| Crystal | Space group | System | measured | Functional | Remark | Result |
|---|---|---|---|---|---|---|
| ordered HfTa₀.₂₅Nb₀.₇₅N | I4mm, no. 107 | - | - | MACE-MPA-0 (machine-learned potential) | - | volume per atom 13.9 Å3/atom |
| HfSn₂S₆ | C2/m, no. 12 | - | - | r²SCAN+D3(BJ) | - | mean interlayer d-spacing 5.942 angstrom |
| AgBiOSe(101) surface | P4/nmm, no. 129 | d_slab = 7.3 Å | - | r²SCAN | - | electron affinity 4.38 eV |
| BeZn₃Te₄ | P3m1, no. 156 | antimony atom occupying a tellurium lattice site (site 3 of 4), 1/16 substitution | - | r²SCAN | - | lattice constant a 4.216 angstrom; lattice constant c 14.04 angstrom; average bond length at the dopant site (4 nearest neighbors) 2.544 angstrom; ΔV/V (per-atom volumes) -0.372 % |
| WAl₄ | P1, no. 1 | lead atom occupying a tungsten lattice site (11-fold site), 1/6 substitution | - | PBEsol | - | D(E) averaged from about 0.4 eV below to about 0.4 eV above E_F 0.297 states/eV per atom |
| Mg4Co | C2/c | - | - | r²SCAN | - | D(E) averaged from about 0.2 eV below to about 0.2 eV above E_F 0.432 states/eV per atom; degree of spin polarisation around E_F -17.08 %; maximum local spin moment 1.450 μB |
| Ba₂SrIn₂As₄(010) surface | C2/m, no. 12 | d_slab = 4.3 Å | - | HSE06 | - | electron affinity 2.50 eV |
| AgCo₂GaF₈ | Cmmm, no. 65 | neutral hydrogen interstitial, supercell size: 24 atoms | - | LAK | not the ground state | computed widest DOS gap near the Fermi level E_F 1.299 eV; computed gap between the highest occupied and lowest unoccupied levels 0.000 eV |
| Pd₁₂AuIn₃ | P4/mmm, no. 123 | neutral palladium vacancy (site 3 of 5), supercell size: 32 atoms | - | r²SCAN | - | D(E) averaged from about 0.4 eV below to about 0.4 eV above E_F 0.738 states/eV per atom |
| In₃NP₂(100) surface | Imm2, no. 44 | d_slab = 7.9 Å | - | LDA | doubtful: it includes the strain energy of another functional's geometry | surface energy 0.82 J m-2 |
| CsRbY2Se4 | P-6m2 | (11-20) surface, 10.4 Å film | - | mBEEF | - | electron affinity 2.03 eV |
| Ca2ZrPd9 | P4/mmm | Co substituting for Pd (site 3 of 4), 1 in 18 | - | PBEsol | - | D(E) averaged from about 0.4 eV below to about 0.4 eV above E_F 0.675 states/eV per atom; degree of spin polarisation around E_F -23.55 %; net spin magnetization integrated over the cell 2.815 μB; maximum local spin moment 1.943 μB |
| ordered GaP₀.₆Sb₀.₄ | Imm2, no. 44 | - | - | PET-OMat-S (machine-learned potential) | - | Θ_D (elastic) 325.5 K |
| YAu2GaAl | P4/nmm | neutral Al vacancy, 30-atom cell | - | r²SCAN | - | D(E) averaged from about 0.4 eV below to about 0.4 eV above E_F 0.467 states/eV per atom |
| ordered Ca₃Sn₀.₅Si₀.₅O | Pmma, no. 51 | - | - | PBE0 | - | computed energy gap 1.05 eV |
| CaC2-type yttrium dicarbide | - | - | band gap = 0 eV (CaC2 type (C11a), body-centred tetragonal, a metal, no gap) | HSE06 | - | computed energy gap 0.00 eV |
| La₂NiPtO₆ | C2/m, no. 12 | copper atom occupying a nickel lattice site, 1/4 substitution | - | r²SCANh | not the ground state | computed gap between the highest occupied and lowest unoccupied levels 1.467 eV; net spin magnetization integrated over the cell 7 μB; maximum local spin moment 1.694 μB |
| Sr2Ag | - | (101) film, about 10 Å thick, with La for the outermost Sr | - | PBEsol | - | D(E) averaged from about 0.2 eV below to about 0.2 eV above E_F 1.238 states/eV per atom |
| Ta₁₃Mo₃ | Amm2, no. 38 | neutral molybdenum vacancy (next to 1 Mo and 7 Ta), 32-atom supercell, Ta-rich conditions | - | HSE06 | doubtful: it includes the strain energy of another functional's geometry | formation enthalpy 3.16 eV |
| MgPd₂Au₅ | Pbam, no. 55 | nickel atom occupying a palladium lattice site, 1/8 substitution | - | r²SCAN | - | lattice constant a 5.719 angstrom; b 11.45 angstrom; lattice constant c 4.044 angstrom; average bond length at the dopant site (12 nearest neighbors) 2.827 angstrom; ΔV/V (per-atom volumes) -0.743 % |
| ZrCuSiP(100) surface | P4/nmm, no. 129 | d_slab = 3.6 Å | - | PBEsol | - | vacuum work function 4.63 eV |
| ordered In₀.₅Ga₀.₅BN₂ | I-42m, no. 121 | neutral indium vacancy, 32-atom host supercell, chemical potentials taken from the elemental phases | - | r²SCAN+rVV10 | doubtful: it includes the strain energy of another functional's geometry | formation enthalpy 3.30 eV |
| β-magnesium molybdate | - | bismuth atom occupying a molybdenum lattice site (site 1 of 2), 1/4 substitution | - | mBJ | - | net spin magnetization integrated over the cell 1 μB; maximum local spin moment 0.522 μB |
| Lu₅Tl₃ | P6₃/mcm, no. 193 | neutral thallium vacancy, 32-atom supercell, Tl-rich conditions | - | r²SCAN+SOC | doubtful: it includes the strain energy of another functional's geometry | formation enthalpy 2.48 eV |